DFT-PBEsol gives HfZr2N3 (Immm) a N(E) within ~0.2 eV of EF of 0.316 states/eV per atom. DFT-PBEsol gives NiPtGeSi(010) (P21/m, monoclinic) (5.4-Å-thick slab) a N(E) within ~0.2 eV of EF of 0.582 states/eV per atom. DFT-PBE predicts that Ni2PtFe(110) (Pmmm, orthorhombic) (8.3-Å-thick slab) has a N(E) within ~0.2 eV of EF of 1.066 states/eV per atom, a spin polarization ratio near the Fermi energy of -56.46 % and a largest local magnetic moment (spin contribution) of 2.958 μ_B. vdW-DF predicts that the (010) surface of PtPdSi2 (Pmn21) (5.5 Å film) has a N(E) within ~0.2 eV of EF of 0.585 states/eV per atom. DFT-PBEsol gives NiYSi3 (Cmmm, orthorhombic) a N(E) within ~0.2 eV of EF of 0.275 states/eV per atom. revPBE predicts that orthorhombic copper diselenide(100) (7.6-Å-thick slab) has a N(E) within ~0.2 eV of EF of 0.634 states/eV per atom. DFT-PBE gives Al2Ti4CN(10-10) (P-3m1, trigonal) (13.0-Å-thick slab) a N(E) within ~0.2 eV of EF of 0.641 states/eV per atom. DFT-PBE gives Zr3CN2 (P-3m1, trigonal) a N(E) within ~0.2 eV of EF of 0.310 states/eV per atom. DFT-PBEsol gives the (100) surface of Fe2AlB2 (Cmmm) (7.2 Å film) a N(E) within ~0.2 eV of EF of 0.712 states/eV per atom, a spin polarization ratio near the Fermi energy of -22.09 % and a largest local magnetic moment (spin contribution) of 1.048 μ_B. DFT-r2SCAN gives InNi2Sb(100) (Pmn21, orthorhombic) (7.6-Å-thick slab) a N(E) within ~0.2 eV of EF of 0.495 states/eV per atom. DFT-PBE gives lutetium nickel borocarbide(100) (I4/mmm, tetragonal) (3.4-Å-thick slab) a N(E) within ~0.2 eV of EF of 0.514 states/eV per atom. vdW-DF-C09 predicts that the (001) surface of osbornite (titanium nitride) (14.7-Å-thick slab) has a N(E) within ~0.2 eV of EF of 0.436 states/eV per atom. DFT-r2SCAN predicts that HfCo2Si2(100) (I4/mmm, tetragonal) (7.4-Å-thick slab) has a N(E) within ~0.2 eV of EF of 0.842 states/eV per atom. DFT-PBE predicts that Ta2HfC3(001) (Immm, orthorhombic) (9.6-Å-thick slab) has a N(E) within ~0.2 eV of EF of 0.362 states/eV per atom. DFT-PBE predicts that ordered TiGe0.5Si1.5(100) (C2, monoclinic) (4.2-Å-thick slab) has a N(E) within ~0.2 eV of EF of 0.648 states/eV per atom. DFT-PBEsol gives Au4Mn(110) (I4/m, tetragonal) (4.6-Å-thick slab) a N(E) within ~0.2 eV of EF of 0.328 states/eV per atom and a spin polarization ratio near the Fermi energy of -11.31 %.